TlAlPAs (space group P3m1), (11-20) surface, 12.3 Å film
functional: DFT-PBE
computed E$_{gap}$: 0.54 eV

BiPd (space group P6$_3$/mmc), (11$\bar{2}$0) face, 8.5 Å thick film
functional: rVV10
computed E$_{gap}$: 0.00 eV
experiment: bulk BiPd (orthorhombic, Cmc21): band gap 0 eV (a metal, no gap)

Ga$_3$Al$_2$As$_5$ (space group R3m), (11$\bar{2}$0) face, 6.0 Å thick film
functional: DFT-PBEsol
computed E$_{gap}$: 0.16 eV
experiment: Al0.40Ga0.60As (alloy, F-43m): band gap 1.92 eV (film, 296 K, band-edge photoluminescence peak energy, composition by AES)

Si3N4, (0001) film, about 7 Å thick, with Sb for the outermost N
functional: DFT (LDA)
computed E$_{gap}$: 1.40 eV